Calculated properties

We ran r²SCAN+rVV10 on the reaction Ru(chd)(CO)2* + H2 → RuH(CO)2(chd·H)* on hydroxylated monoclinic ZrO2(-111), with 4.5 bridging OH per nm², carrying the product of Ru(chd)(CO)3 → Ru(chd)(CO)2* + CO (lateral cell area: 1.33 nm²) (remark: not checked against measurements; other bonds change too; the path runs on past a lower product; the reference surface relaxed to a lower form) and found that its reaction energy to the adsorbed products, relative to the separated reactants is 0.63 eV.